Simulation summary

- interstitial H in amorphous In-Ga-Zn oxide (In:Ga:Zn = 2:2:1), charge 0, with H bonded to Zn at 2.03 Å, Zn at 2.06 Å, and 2.22 Å from the nearest O: r2SCAN meta-GGA (remark: a learned potential made the glass) Bader charge of H -0.06 e
- Cu adatom on freestanding monolayer 1T-SnS2: HSE06 hybrid DFT (remark: depends on the cell's size; a charge is only barely stable; such values missed their lab check) transition level above valence band (0/-1) 2.43 eV, transition level below conduction band (0/-1) 0.09 eV, transition level relative to the vacuum level (0/-1) -5.01 eV
- amorphous HfO2 with 6.7 OH per 100 Å² of surface, reaction O-H* + HfI4 → O-HfI3* + HI at a full inhibitor layer of (dimethylamino)trimethylsilane (bound by SiMe3(NMe2) + H* → SiC3H9* + C2H7N; 2.5 per nm²), 1.19 nm² cell: optB88-vdW//r²SCAN+rVV10 (remark: not checked against measurements; one patch of a glass that a learned potential made) transition-state energy (relative to the separated reactants) 0.53 eV, activation barrier (from the adsorbed state) 1.44 eV, shift of the transition-state energy by the inhibitor (inhibited less uninhibited surface, each at its best site) 2.50 eV, reaction energy (from the separated reactants to the adsorbed products) -0.98 eV, reaction energy (from the separated reactants to the separated products) -0.56 eV
- α-cristobalite SiO2(101) with a single-silanol density of 4.9 nm⁻², band of the bend of OH bonded to Hf and Si (mixed with the Si-O stretch of OH bonded to Si; motion of the slab's own bonds; one mode per cell) at the reacting site after the step O-H* + Hf(OMe)4 → O-Hf(OMe)3* + MeOH, 1.6 nm² cell: DFT (PBEsol) (remark: not checked against measurements; the product may have lower forms; rough, from few k-points) infrared intensity (per cell, summed over both in-plane directions) 120 km/mol
- 2H-phase MoS2 (P63/mmc) with 2% V-for-Mo substitution (dopant concentration 3.7×10²⁰ cm⁻³), bulk layered crystal, periodic array of neutral dopants, at the undoped r2SCAN+rVV10 lattice, no spin-orbit coupling: LAK on r²SCAN+rVV10 geometries (remark: the same calculation in HSE06 missed its lab check) optical effective mass (undoped host with as many holes in rigid bands) 0.780 m_e, unscreened plasma energy (undoped host with as many holes in rigid bands) 0.808 eV
- In-Ga-Zn oxide (amorphous, 1:3:6 metal atomic ratio), Ga atom (bonded to 5 O; to 4 O without the defect; 2.81 Å from the defect) at interstitial H (charge -1; as a hydroxyl; nearest metals Zn at 2.4 Å, Zn at 2.5 Å, Ga at 2.8 Å, Ga at 2.9 Å and Zn at 2.9 Å): LAK on r²SCAN geometries (remark: such values missed their lab check; a learned potential made the glass; it may ionize in a larger cell; metals trap two of the electrons, and in HSE06 such forms are almost never as stable as charge +1) quadrupole coupling C_Q of ⁷¹Ga -11.0 MHz
- a 4-atom Ir cluster on monolayer WS2, lowest form found, unreacted with the surface: r²SCAN+rVV10 (remark: this method missed its lab check) binding energy per atom against isolated adatoms (positive if bound) 1.46 eV, energy to detach one atom as an isolated adatom 2.35 eV, energy per atom relative to the bulk metal 3.32 eV, binding energy per atom against free atoms (positive if bound) 4.26 eV
- Cu_6 cluster on an h-BN monolayer, unreacted with the surface: DFT (PBEsol) (remark: the same calculation in r2SCAN+rVV10 missed its lab check; the flat form isn't level) energy of the heaped or upright form less the flat-lying form -0.39 eV
- beta-Si3N4 (P63/m), interstitial C, net spin 1 μB at charge +1 and 2 μB at charge 0, in a metastable form at charge 0: r2SCAN meta-GGA mass-weighted displacement ΔQ between the charge states (+1/0) 3.51 amu^½ Å, largest displacement of an atom between the charge states (+1/0) 0.56 Å
- Si2 Ta1 (P6222, no. 180), point defect B_Si: r2SCAN meta-GGA (remark: not checked against measurements) formation energy relative to that of B's most stable site (extreme Ta-rich limit, where a native defect costs no energy) 0.00 eV, formation energy relative to that of B's most stable site (extreme Si-rich limit, where a native defect costs no energy) 0.82 eV, formation energy relative to that of B's most stable site (chemical potentials midway between their two extremes) 0.00 eV
- the gas-phase ion-pair formation e⁻ + SiF3O → SiOF2⁺ + F⁻ + e⁻: ωB97M-V//ωB97X-D3(BJ) (remark: not checked against measurements) thermochemical threshold energy at 0 K 12.40 eV
- Ge (Fd-3m) with B on 1.56% of the Ge sites (6.8×10²⁰ cm⁻³), periodic array of neutral dopants, at the undoped r2SCAN lattice: r2SCAN meta-GGA (remark: not checked against measurements) computed change in the band gap from the dopants' lattice strain alone 0.050 eV